DFT results

compound; system; method; remark; result
gas-phase formation of Ru(NH2)2Cl2 and HCl from Ru(NH2)Cl3 and NH3 by protonolysis; -; ωB97M-V//ωB97X-D3(BJ); "this method missed its lab check on activation energies; the saddle lies below the separated products"; activation enthalpy at 298 K (from separated reactants, singlet path) 1.6 kJ/mol
InAlP2(P-4m2):C_P 6.25%, 1.4×10²¹ cm⁻³; ordered-alloy model, periodic arrangement of neutral dopant atoms, cell size and shape as in the undoped r2SCAN bulk; DFT-r2SCAN; the same calculation in HSE06 missed its lab check; change from spin-orbit coupling in the optical effective mass (undoped host with as many holes in rigid bands) 4 %
gaseous IrO2I2; name: diiododioxoiridium; r²SCAN-D4//ωB97X-D3(BJ); "not checked against measurements; this method's vertical and adiabatic electronic energies are in an impossible order, so at least one is poor"; adiabatic ionization energy (the cation is rearranged) 8.93 eV
gas-phase formation of TiClF3 and HCl from TiCl2F2 and HF by protonolysis; -; ωB97X-D3(BJ); -; "Ti-Cl distance (reacting bond in the first reactant) 2.17 Å; Ti-Cl Mayer bond order (reacting bond in the first reactant) 1.15; Hirshfeld charge on the Ti in the first reactant 0.63 e; H-F distance (reacting bond in the second reactant) 0.93 Å; H-F Mayer bond order (reacting bond in the second reactant) 0.97"
the reactant complex of the gas-phase protolysis Ir(EtCp)(CO)2 + HCOOH → Ir(HCOO)(CO)2 + EtCpH; "singlet; EtCpH: 1-ethylcyclopentadiene"; ωB97X-D3(BJ); -; "entropy at 298 K and 1 bar relative to the separated reactants -161.0 J/(mol K); total Hirshfeld charge on the first reactant's atoms 0.08 e"
interstitial C atom close to the interface between Al2O3 and 4H-SiC(0001); 0.6 Å into the amorphous Al2O3 from interface 2, the C face, (000-1), of 4H-SiC against Al2O3, bonded to 1 C + 1 O at charge +2, bonded to 1 Al + 1 C + 1 O at charge -4, Fermi level at the VBM of 4H-SiC, against graphite; HISS; "one site in one model; not checked against measurements"; "formation energy (charge +2) 0.17 eV; formation energy (charge +1) 1.12 eV"
bixbyite indium sesquioxide; fluorine–gallium complex (F(i)–Ga(In)), charge 0, spin 1/2, on the In site with 6 O at a mean 2.18 Å, about C1 symmetry, nucleus: Ga with 6 O at 1.93 to 2.12 Å, part of the defect, 1.95 Å from the atom with the most spin; DFT-HSE06; -; "quadrupole coupling eQVzz/h of ⁶⁹Ga -20.5 MHz; field-gradient asymmetry η 0.59; net spin on the atom (in its Voronoi cell) -0.009 electrons; net s spin on the atom (in its PAW sphere) -0.005 electrons; net p spin on the atom (in its PAW sphere) -0.008 electrons; net d spin on the atom (in its PAW sphere) 0.001 electrons"
bare Al(111); ordered monolayer of the amine C4H11N (R-NH2 → RNH2*, R = butyl), 4.84 molecules per nm², 1 per cell; r²SCAN+rVV10 on rev-vdW-DF2 geometries; "not checked against measurements; a thicker slab binds a little more weakly"; reaction energy per molecule (from the uncoated surface and the gas, negative if favourable) -0.87 eV
Q³ α-cristobalite SiO2(101) surface (4.9 SiOH nm⁻²); "band of the Si-O stretch of OH bonded to Ga and Si (mixed with the Si-O stretch of OH bonded to Hf and Si; one mode per cell) at the reacting site after the step Ga-O-H* + HfCl4 → Ga-O-HfCl3* + HCl (earlier: GaMe3 binds at O-H and loses Me as CH4, then H2O replaces the grafted group's Me with OH, releasing CH4 (twice)), cell covering 1.6 square nanometres"; rev-vdW-DF2; "such values missed their lab check in r2SCAN+rVV10; the product may have lower forms"; harmonic wavenumber 789 cm-1
amorphous oxide with a metal composition of In:Ga:Zn = 4:1:1; "In atom (neighbours O at 2.09, 2.17, 2.18, 2.20, 2.24 and 2.30 Å; nearest metal Ga at 3.13 Å), pristine, quenched model 5"; DFT-r2SCAN; "not checked against measurements; a learned potential made the glass"; initial-state In 1s binding-energy shift (relative to its element's mean in the defect-free film) 0.10 eV
Ti(0001) with 7.6 F per nm² on its terrace; etch step *TiF2 + *F → TiF3(g) (the Ti is an adatom, and takes F from the terrace), 1.19 nm² cell; transition-state theory on r²SCAN+rVV10; "not checked against measurements; a higher saddle may lie on the way; r2SCAN+rVV10's magnetism here may be an artefact; the products lie above the transition state"; "log10 of the rate constant of crossing the barrier in s⁻¹ (25 °C) -2.3; log10 of the rate constant of crossing the barrier in s⁻¹ (250 °C) 4.4; log10 of the rate constant of crossing the barrier in s⁻¹ (600 °C) 8.0"
amorphous oxide with a metal composition of In:Ga:Zn = 3:2:1; "In atom (neighbours O at 2.09, 2.12, 2.13, 2.20 and 2.23 Å; nearest metal Ga at 3.27 Å), pristine, quenched model 6"; DFT-r2SCAN; "not checked against measurements; a learned potential made the glass"; initial-state In 1s binding-energy shift (relative to its element's mean in the defect-free film) 0.18 eV
Ge(111), with one H on each top Ge atom, after adsorbing 0.8 HCl per nm²; 1.25 nm² cell; r²SCAN+rVV10; "a rebuilt layer, which a real surface needn't reach; from a provisional projection"; "mean ICOHP of the intact back bonds to Ge before the modification (surface Ge bonded to 1 Cl of the added atoms) -5.29 eV; mean ICOHP of the intact back bonds to Ge after the modification (surface Ge bonded to 1 Cl of the added atoms) -5.14 eV"
Σ7 (21-30)[0001] symmetric tilt grain boundary in hcp Ru; laterally clamped tension normal to the boundary at 0 K, bicrystal with 54 sites, least width 4.3 Å, boundary spacing 12 Å, 450 eV energy cutoff, clean bicrystal length as gauge length, tension counted positive; RPBE; -; "normal stress (at 0% strain) 0.1 GPa; normal stress (at 3% strain) 11.3 GPa; normal stress (at 6% strain) 19.2 GPa; normal stress (at 9% strain) 24.7 GPa; normal stress (at 12% strain) 26.8 GPa; normal stress (at 12.75% strain) 26.8 GPa"
an extra Co atom in amorphous silicon oxycarbide with 9% C and no H; Fermi level at mid-gap; r²SCAN+rVV10 on r²SCAN geometries; "not checked against measurements; the glass is a bond-switching model"; most stable charge state 0.00 e
the gas-phase protolysis TaH2Cp2I + HI → TaHCp2I2 + H2; -; ωB97M-V//ωB97X-D3(BJ); -; "Eckart tunneling factor at the highest transition state (100 °C) 1; Eckart tunneling factor at the highest transition state (200 °C) 1; Eckart tunneling factor at the highest transition state (300 °C) 1; Eckart tunneling factor at the highest transition state (400 °C) 1"